DFT results

DFT (r2SCAN) predicts that In substituting for Zn in ordered Zr0.5Ti0.5Zn2 in F-43m (1 in 16) has a D(E) averaged from about 0.4 eV below to about 0.4 eV above EF of 0.412 states/eV per atom, a DOS spin polarization near EF of -4.02 %, a net spin magnetisation per cell of 10.01 μ_B and a largest local magnetic moment (spin contribution) of 1.485 μ_B.

DFT (PBEsol) gives Mn substituting for Cu (4-fold site) in mcbirneyite (Cu3V2O8) (1 in 6) a D(E) averaged from about 0.4 eV below to about 0.4 eV above EF of 0.284 states/eV per atom, a DOS spin polarization near EF of -43.26 %, a net spin magnetisation per cell of 7.968 μ_B and a largest local magnetic moment (spin contribution) of 3.212 μ_B.